Calculated properties

tetragonal NiPt₃Fe₄ (P4/mmm) | PET-OMat-S (machine-learned potential) (remark: without LO-TO splitting) | maximum zone-center phonon frequency (no LO-TO splitting) 281 cm^-1
beta-diniobium carbide (P3̄1m), (112̄0) face, 8.1 Å film | HISS | computed bandgap energy 0.00 eV; vs observed: bulk NbC0.5 (alloy, orthorhombic): band gap = 0 eV (a metal, no gap)
AlCo₃Sc₂, (101̄0)-oriented slab, about 9 Å thick (on the ordered crystal's own axes) | PBEsol | computed bandgap energy 0.00 eV
rhombohedral lanthana (La₂O₃) (R3̄c), (0001) face, 10.3 Å film | optB86b-vdW | VBM depth below vacuum 3.09 eV
triclinic H₂InPO₅ (P1̄), V_{O}⁰ (site 5 of 5), 36-atom cell | RS-DDH | computed width of the largest electronic gap close to EF 6.327 eV | computed energy gap between occupied and unoccupied states 6.327 eV
Ba2FeGe2O7 (P-421m), neutral Ba vacancy, 48-atom cell | r²SCAN | net spin magnetisation per cell 18 Bohr magnetons | highest spin moment of any atom 3.726 Bohr magnetons
tetragonal Pt₂Fe (I4/mmm) | r²SCAN | V/N 14.4 Å^3/atom
orthorhombic CrVB₂ (Amm2), Mo_{V}, 1 in 7 | PBEsol | substitution energy 0.96 eV